DFT results

gaseous ZrCpF3
functional: PBE0-D3(BJ)
permanent electric dipole moment: 3.15 D
E(HOMO): -7.89 eV
calculated frontier orbital energy gap: 6.97 eV
zero-point vibrational energy (ZPVE): 237.6 kJ/mol
S⦵(298 K): 388 J/(mol K)
ω of the strongest IR band (harmonic): 644 cm⁻¹

gaseous LaCp2Et
functional: PBE0-D3(BJ)
permanent electric dipole moment: 0.57 D
E(HOMO): -5.51 eV
calculated frontier orbital energy gap: 4.32 eV
zero-point vibrational energy (ZPVE): 599.9 kJ/mol
S⦵(298 K): 521 J/(mol K)
ω of the strongest IR band (harmonic): 783 cm⁻¹

gaseous IrI(CO)2
functional: ωB97X-D3(BJ)
magnitude of the dipole moment: 1.13 D

gaseous Zr(OSiH2OSiH2OH)(N(CH3)2)3
functional: ωB97X-D3(BJ)
remark: a species has a lower, rearranged form
magnitude of the dipole moment: 4.24 D

gaseous VPh4
functional: PBE0-D3(BJ)
permanent electric dipole moment: 0.00 D
E(HOMO): -6.46 eV
calculated frontier orbital energy gap: 3.72 eV
zero-point vibrational energy (ZPVE): 946.8 kJ/mol
S⦵(298 K): 671 J/(mol K)
ω of the strongest IR band (harmonic): 1102 cm⁻¹

neutral V atom interacting with a neutral Pb atom in vacuum, positive sign corresponds to δ+ on Pb, lowest electronic state obtained
functional: scalar-relativistic r²SCAN
μ(R = 2.2 Å): -2.73 D
μ(R = 2.4 Å): -2.16 D

gaseous Fe(CO)4(NCMe), NCMe: acetonitrile
functional: PBE0-D3(BJ)
permanent electric dipole moment: 6.94 D
E(HOMO): -6.22 eV
calculated frontier orbital energy gap: 5.34 eV
zero-point vibrational energy (ZPVE): 215.3 kJ/mol
S⦵(298 K): 483 J/(mol K)
ω of the strongest IR band (harmonic): 2072 cm⁻¹

an isolated pair of neutral Cr and Sb atoms, lowest electronic state found, positive if the Sb end is positive
functional: scalar-relativistic r²SCAN
μ(R = 0.7 Å): 0.77 D
μ(R = 0.8 Å): -2.81 D
μ(R = 0.9 Å): -3.49 D
μ(R = 1 Å): -3.43 D
μ(R = 1.1 Å): -2.43 D
μ(R = 1.2 Å): -1.38 D

gaseous TaFCl4, name: tetrachlorofluorotantalum
functional: ωB97M-V without VV10//ωB97X-D3(BJ)
permanent electric dipole moment: 0.13 D

gaseous ZrEt
functional: PBE0-D3(BJ)
remark: a ground state's spin is unsure
permanent electric dipole moment: 0.49 D
E(HOMO): -4.44 eV
calculated frontier orbital energy gap: 2.79 eV
zero-point vibrational energy (ZPVE): 161.3 kJ/mol
S⦵(298 K): 314 J/(mol K)
ω of the strongest IR band (harmonic): 3026 cm⁻¹

gaseous Si(OH)3, name: trihydroxosilicon
functional: ωB97M-V without VV10//ωB97X-D3(BJ)
permanent electric dipole moment: 1.44 D

neutral Sb atom interacting with a neutral Tl atom in vacuum, positive sign corresponds to δ+ on Tl, lowest electronic state obtained
functional: scalar-relativistic r²SCAN
μ(R = 1.5 Å): 0.98 D
μ(R = 1.6 Å): 1.20 D
μ(R = 1.8 Å): 1.58 D
μ(R = 2 Å): 1.94 D
μ(R = 2.2 Å): 1.02 D
μ(R = 2.4 Å): 1.56 D

gaseous IrF2Cl2, name: dichlorodifluoroiridium
functional: ωB97M-V without VV10//ωB97X-D3(BJ)
permanent electric dipole moment: 0.00 D

gaseous SiCl2(N(SiH3)2)(CH2CH2CH3)
functional: ωB97X-D3(BJ)
magnitude of the dipole moment: 2.16 D

gaseous SbBr3, from the crystal with space group Pnma
functional: rev-vdW-DF2
remark: the crystal's bond lengths may be wrong, to judge by measurements
dipole moment magnitude: 2.16 D
lowest vibrational frequency in the harmonic approximation: 70 cm⁻¹
average Sb-Br bond distance: 2.528 Å

gaseous CF2Br2, name: dibromodifluoromethane
functional: ωB97M-V without VV10//ωB97X-D3(BJ)
permanent electric dipole moment: 0.65 D
static isotropic electronic polarizability α_iso: 8.76 Å3

gaseous Ir(HCOO)(CO)2
functional: ωB97X-D3(BJ)
magnitude of the dipole moment: 1.14 D

gaseous GaC4H12N, the monomer of Ga2(NEt2)2H4, from the crystal with space group P21/c, 2 formula units per primitive cell, hypothetical packing copied from the Al analogue
functional: rev-vdW-DF2
dipole moment magnitude: 1.04 D

gaseous SnMe2(NH2)2, name: diamidodimethyltin
functional: ωB97M-V without VV10//ωB97X-D3(BJ)
permanent electric dipole moment: 0.70 D

neutral Sc atom interacting with a neutral Hf atom in vacuum, positive sign corresponds to δ+ on Hf, lowest electronic state obtained
functional: scalar-relativistic r²SCAN
μ(R = 1.3 Å): -0.64 D
μ(R = 1.4 Å): -0.88 D
μ(R = 1.5 Å): -1.49 D
μ(R = 1.6 Å): -1.71 D
μ(R = 1.8 Å): -3.99 D
μ(R = 2 Å): -3.46 D

gaseous Hf(OMe)3(OSiMe3)
functional: PBE0-D3(BJ)
permanent electric dipole moment: 0.84 D
E(HOMO): -7.61 eV
calculated frontier orbital energy gap: 7.25 eV
zero-point vibrational energy (ZPVE): 626.7 kJ/mol
S⦵(298 K): 657 J/(mol K)
ω of the strongest IR band (harmonic): 1228 cm⁻¹

gaseous MoH(O)(BH2O)Br2
functional: ωB97X-D3(BJ)
magnitude of the dipole moment: 1.43 D

gaseous YCl3(thf), thf: tetrahydrofuran
functional: PBE0-D3(BJ)
permanent electric dipole moment: 7.45 D
E(HOMO): -8.39 eV
calculated frontier orbital energy gap: 7.58 eV
zero-point vibrational energy (ZPVE): 320.4 kJ/mol
S⦵(298 K): 493 J/(mol K)
ω of the strongest IR band (harmonic): 361 cm⁻¹

gaseous YCl3(CO), name: carbonyltrichloroyttrium
functional: ωB97M-V without VV10//ωB97X-D3(BJ)
permanent electric dipole moment: 1.84 D